First-principles data

Mo2B/diamond (001) stack; DFT (r2SCAN); interfacial energy per unit area (γ_int) 3.79 J/m2
NiZn on Ge(110); DFT (r2SCAN); interfacial energy per unit area (γ_int) 0.67 J/m2
Li/diamond (111) stack; DFT (r2SCAN); interfacial energy per unit area (γ_int) 1.82 J/m2
ScSi on Si(111), with segregated Ti; DFT (r2SCAN); interfacial energy per unit area (γ_int) 0.68 J/m2
ScSi/Si (001) stack, with Pd segregated at the interface; DFT (r2SCAN); interfacial energy per unit area (γ_int) 0.76 J/m2
TaGe2/ZnTe (001) stack; DFT (r2SCAN); interfacial energy per unit area (γ_int) 1.35 J/m2
ScSe/c-BN (001) stack; DFT (r2SCAN); interfacial energy per unit area (γ_int) 2.71 J/m2
ScAl3 on SiGe(001); DFT (r2SCAN); interfacial energy per unit area (γ_int) 0.45 J/m2
Sb on O-terminated diamond(001); DFT (r2SCAN); interfacial energy per unit area (γ_int) -1.34 J/m2
Ti2In5/InAlAs2 (001) stack; DFT (r2SCAN); interfacial energy per unit area (γ_int) 0.65 J/m2
AuGa/GaN (000-1) stack; DFT (r2SCAN); interfacial energy per unit area (γ_int) 1.21 J/m2
Ti3Pt5 on BP(001); DFT (r2SCAN); interfacial energy per unit area (γ_int) 1.38 J/m2
Hf5Ga3/CdS (10-10) stack; DFT (r2SCAN); interfacial energy per unit area (γ_int) -0.68 J/m2
ZrNi/InAs (110) stack; DFT (r2SCAN); interfacial energy per unit area (γ_int) -0.14 J/m2
Lu5Si3 on AlN(000-1); DFT (r2SCAN); interfacial energy per unit area (γ_int) 1.56 J/m2
PdBi2/AlGaN2 (0001) stack; DFT (r2SCAN); interfacial energy per unit area (γ_int) 1.64 J/m2